We ran DFT (r2SCAN) on an O atom (bonded to 2 In and 1 Zn; 2.90 Å from the defect) at an O vacancy holding one H (charge +1; as H on metal; the missing O was bonded to 2 In, 1 Ga and 1 Zn; nearest metals Zn at 2.1 Å, Ga at 2.2 Å, In at 2.6 Å, In at 2.7 Å and Ga at 3.3 Å) in InGaZnO4 (amorphous, low density, 4.75 g/cm³) (remark: not checked against measurements; a learned potential made the glass; without the cell's charged background, about 0.2 eV higher per unit of positive charge; with the core hole its sign may differ) and found that its initial-state O 1s core-level shift (CLS) from the mean O binding energy in the defect-free film is -0.23 eV and its initial-state ΔBE(O 1s) vs. the same atom without the defect is 0.35 eV.